r2SCAN+U gives trigonal Ag1 Br6 Pu1 Rb1 [P-31c] an avg. Bader charge (Rb) of 0.88 e, an avg. Bader charge (Ag) of 0.56 e, an avg. Bader charge (Pu) of 2.13 e and an avg. Bader charge (Br) of -0.59 e.